formula & symmetry & system & method & principal ¹⁴N hyperfine value (smallest in size) [MHz] & principal ¹⁴N hyperfine value (middle in size) [MHz] & principal ¹⁴N hyperfine value (largest in size) [MHz] & core-polarization part of the isotropic ¹⁴N hyperfine coupling [MHz] \\
\hline
wurtzite AlN & P63mc & Be on Al's site next to Zr on Al's site, charge +1, spin 1/2, about C1 symmetry, nucleus: N with 4 Al at 1.89 to 1.90 Å, 2.88 Å from the atom with the most spin & HSE06 & 1.10 & 1.15 & 9.04 & -2.47 \\
alpha-GaN & - & pair made of a Mg atom occupying a Ga lattice site and a Cd atom occupying a Ga lattice site, charge -1, spin 1/2, about Cs symmetry, nucleus: N with 3 Ga at 1.91 to 1.92 Å and 1 Mg at 2.05 Å, 3.11 Å from the atom with the most spin & HSE06 & 1.78 & 1.78 & 10.2 & -2.72 \\
zinc-blende GaP & - & pair made of a vacancy on the Ga sublattice and a N atom occupying a P lattice site, charge -2, spin 1/2, about C1 symmetry, nucleus: N with 3 Ga at 1.91 Å, part of the defect, 4.11 Å from the atom with the most spin & HSE06 & 0.10 & -0.25 & -0.34 & -0.12 \\